Calculated properties

compound, space group, system, functional, remark, result
FeNi5, "Cmmm, orthorhombic", cell parameters taken from PdNi5, DFT-LDA, -, magnetic moment per atom 0.97 μ_B/atom
Mg2Al2Se5, "P-3m1, trigonal", -, PBEsol+D3(BJ), without LO-TO splitting, highest-frequency Γ mode without LO–TO splitting 480 cm-1
AuAgCuZn, "F-43m, cubic", -, SCAN+rVV10, -, computed E_gap 0.00 eV
Rb2PdF2IBr, "Pm, monoclinic", -, r2SCAN+D3(BJ), -, computed E_gap 0.95 eV
MgAlB4, "P6/mmm, hexagonal", periodic 1/1 multilayer, DFT (r2SCAN), -, V/N 8.9 Å3/atom
Co4AsP3SeS3, "R3, rhombohedral", -, DFT (PBEsol), -, polycrystalline transverse sound velocity 4.606 km s⁻¹; θD from elastic constants 637.9 K
BaZn2O3, Immm, -, WC, -, hole effective mass (harmonic mean over directions) 0.911 m_0
Cs2LiSbCl6, "Fm-3m, cubic", -, DFT (PBEsol), -, frequency of the lowest Γ-point optical mode (negative values denote imaginary frequencies) 38.05 cm-1
MgInAlTe4, "I-4, tetragonal", -, HISS+SOC, -, computed Eg (direct) 2.446 eV; hole effective mass (harmonic mean over directions) 0.376 m_0; Voigt–Reuss–Hill shear modulus 15.02 GPa; VRH-averaged elastic modulus E 38.05 GPa; C11 39.44 GPa; C12 16.10 GPa
Cs4HCl2Br, "P2/m, monoclinic", -, DFT (PBEsol), -, incompressibility 13 GPa
BaCuAs2, "Cmcm, orthorhombic", -, DFT (PBEsol), -, density of states within about 0.2 eV of the Fermi energy 0.326 states/eV per atom
Ba2CuAgGe6, "Amm2, orthorhombic", -, vdW-DF-cx, -, density of states within about 0.4 eV of the Fermi energy 0.273 states/eV per atom
CaInSn4, C2/m, -, DFT (PBEsol), -, density of states within about 0.4 eV of the Fermi energy 0.461 states/eV per atom; Γ-point frequency of the computational cell's topmost phonon branch 178.3 cm-1
Ti3RhNi2, "P4/mmm, tetragonal", -, HSE12s, "doubtful: the k-mesh, or the interpolation on it, may be too coarse", frequency of the lowest Γ-point optical mode (negative values denote imaginary frequencies) 67.40 cm-1
YCoH6, "R-3m, rhombohedral", -, PET-OMat-S (machine-learned potential), -, V/N 7.4 Å3/atom
Ta2W7, "P-3m1, trigonal", -, optB88-vdW, -, V/N 16.5 Å3/atom
TlInSeBr6, "I-4, tetragonal", -, TASK, doubtful, hole effective mass (harmonic mean over directions) 1.474 m_0
MgIn2GeO6, R3, -, SevenNet-0+D3(BJ) (machine-learned potential), -, V/N 11.3 Å3/atom
LaSF, "P6_3/mmc, hexagonal", -, DFT (r2SCAN), -, "frequency of the lowest Γ-point optical mode (negative values denote imaginary frequencies) 84.27 cm-1; lattice thermal conductivity at room temperature, averaged over x, y and z 4.465 W/m-K; lattice thermal conductivity perpendicular to the c axis at room temperature 4.856 W/m-K; lattice thermal conductivity κL along c at room temperature 3.683 W/m-K; directionally averaged lattice thermal conductivity at room temperature without isotope scattering 4.470 W/m-K"
BaCu2Sb2, "P4/nmm, tetragonal", -, DFT (PBEsol), -, ΔHf -0.50 eV/atom
Ti5C2N3, "P-6m2, hexagonal", -, OFR2, -, V/N 10.1 Å3/atom
Ca4BiTeSBr, "I-4m2, tetragonal", -, DFT-LDA, doubtful: it includes the strain energy of another functional's geometry, alloy formation enthalpy from the I4/mmm parent compounds Ca4BiTe2Br and Ca4BiS2Br 3.252 meV per atom
Ir2SbAsSe2, "P2_1, monoclinic", uniaxial [001] strain of -1.5%, PET-OMAD-S (machine-learned potential), -, E_strained − E_unstrained 3.433 meV per atom; uniaxial normal stress (compression negative) -3.948 GPa
La2TiNbGe2, "P-4m2, tetragonal", "(001) in-plane biaxial strain of +2%, no out-of-plane cell relaxation", MACE-MPA-0 (machine-learned potential), -, E_strained − E_unstrained 8.424 meV per atom; mean in-plane normal stress in the tension-positive convention 2.842 GPa